First-principles data

lead silicide (PbSi7) (space group R3m, no. 160)
functional: DFT (PBE)
remark: doubtful: it includes the strain energy of another functional's geometry
enthalpy of formation: 0.21 eV atom⁻¹

Si2GeO6 (space group C2, no. 5), biaxially strained by +2.4% in the (001) plane
functional: rigid-ion Morse (force field)
atomic volume: 14.4 Å³/atom

titanium nickel germanide (Ti4Ni7Ge6) (space group Im-3m, no. 229)
functional: DFT (PBEsol)
largest local magnetic moment (spin contribution): 0.001 μB

Al5P3As2 (space group R3m, no. 160)
functional: DFT (LDA)
average electron effective mass: 0.31 m₀

indium gallium aluminum sulfide (InGa2AlS6) (space group Cm, no. 8)
functional: DFT (PBEsol)
density: 3.982 g/cm³
average distance from each atom to its closest neighbor: 2.359 Å
a: 15.28 Å
b-axis lattice constant: 3.683 Å
cell length c: 7.168 Å
lattice parameter β (conventional cell): 101.7 °

In2Au2O3S3 (space group C2)
functional: HSE06@PBE
theoretical Eg^dir: 1.595 eV

lithium lanthanum titanium selenide (Li2La2Ti3Se10) (space group I4/mmm, no. 139), at a pressure of 4 GPa
functional: DFT (PBEsol)
atomic volume: 20.4 Å³/atom

Ni2GeSi (space group Pmm2, no. 25), biaxially strained by +2% in the (001) plane
functional: DFT (PBEsol)
density of states within about 0.2 eV of the Fermi energy: 0.317 states/eV per atom
mean Fermi velocity ⟨vF⟩: 5.708 10⁵ m/s
average in-plane stress (tensile positive): 4.936 GPa

Sr3Fe2O5I2 (space group I4/mmm, no. 139)
functional: PBE+D3(BJ)
density: 5.405 g/cm³
average distance from each atom to its closest neighbor: 2.343 Å
a: 3.954 Å
cell length c: 27.83 Å
mean distance d_avg of the 18 nearest atoms from the I site: 3.862 Å

SiGe (space group P3m1, no. 156)
functional: GFN1-xTB (tight binding)
atomic volume: 23.0 Å³/atom

MgH2 (space group P42/mnm), at 16 GPa
functional: HSE06@PBE
theoretical energy gap: 4.98 eV

corundum V2O3 (space group R-3c), -1.2% uniaxial strain along [0001]
functional: r2SCAN+rVV10
largest local magnetic moment (spin contribution): 1.490 μB
observed: unstrained V2O3 (R-3c): ordered moment 1.2 μB (for V)